First-principles data

RhFe2 [P-3m1]; r²SCAN; bulk modulus B 209 GPa
ordered MnNiSb0.25As0.75 [P-43m]; r²SCAN; bulk modulus B 124 GPa
Ga2CrV4Ti [P42/mcm]; r²SCAN; bulk modulus B 121 GPa
Fe3YSi2 [P6/mmm]; r²SCAN; bulk modulus B 139 GPa
NiCa3Si6 [P-3m1]; GGA-PBEsol; bulk modulus B 75 GPa
GaFe3Mn8Li4O16 [P-4m2]; r2SCAN+U; bulk modulus B 100 GPa
FeMgSc2 [I4/mmm]; r²SCAN; bulk modulus B 61 GPa
V3BC2 [Cmcm]; r²SCAN; bulk modulus B 294 GPa
ReRuOsIr [Amm2]; r²SCAN; bulk modulus B 395 GPa
AuNi3S4 [R-3m]; r²SCAN; bulk modulus B 101 GPa
ZnY2S4 [Pnma]; r²SCAN; bulk modulus B 70 GPa
zircon-type ScPO4 [I41/amd]; r²SCAN; bulk modulus B 171 GPa